Computed values

Calculations on a Ga atom (neighbours O at 1.83, 1.86 and 1.91 Å; H at 1.53 Å; nearest metal In at 3.01 Å; 1.53 Å from the defect) at an O vacancy holding two H (charge 0; as two H on metals; the missing O was bonded to 2 In and 2 Ga; nearest metals In at 1.9 Å, Ga at 2.1 Å, In at 2.1 Å, Ga at 2.9 Å and Ga at 3.4 Å) in amorphous In-Ga mixed oxide with a molar In-to-Ga ratio of 2:1 with r2SCAN meta-GGA (remark: such values missed their lab check; a learned potential made the glass; includes a lasting rearrangement of the glass) yield a nuclear quadrupole coupling constant C_Q of ⁷¹Ga of 23.5 MHz and an EFG asymmetry parameter η of 0.62. With r2SCAN meta-GGA, we obtain for substitutional P on the C site at the Si-core 30° Shockley partial in SiC (F-43m) (Burgers vector 1/6⟨112⟩, line along ⟨110⟩, glide plane (111), core structure: glide set, with its core atoms paired along the line, one defect per 12.3 Å of line) (remark: this method missed its lab check in Si) a defect–dislocation binding energy at EF = EV + 0.49 eV, positive for attraction of 0.98 eV and a defect–dislocation binding energy at EF = EV + 1.72 eV, positive for attraction of 0.98 eV. With HSE06-D3(BJ) on r2SCAN+rVV10 geometries, we obtain for one H2 molecule on free-standing monolayer 1H-WS2 with a vacancy of one W and three of its S neighbours (cut from the upper face) (remark: r2SCAN+rVV10 missed its lab check on the few such cases measured; the defect has reconstructed, with an atom moved to another site; one such state, which may not be the lowest) a dissociative chemisorption energy relative to the free gas molecule of -0.37 eV. Calculations on the aqueous deprotonation with ligand loss [Pb(C2H3O2)(H2O)3]⁺ → [Pb(C2H3O2)(OH)(H2O)] + H2O + H⁺ (ligand, in any protonation state: acetate) with PBE0-D3(BJ)/SMD//B3LYP-D4 with no outer waters and a literature proton hydration energy (remark: the same calculation in ωB97M-V/SMD missed its lab check; the method's mean absolute error on like measurements is 4.1 log units) yield a pKa value at 25 °C of 8.7.